DFT results

PW91 run on GaAl3PSbAs2 (Amm2, no. 38) (remark: doubtful: it includes the strain energy of another functional's geometry) finished: energy of mixing from GaAl3PSb3 and GaAl3PAs3 in the Amm2 structure = 18.11 meV/atom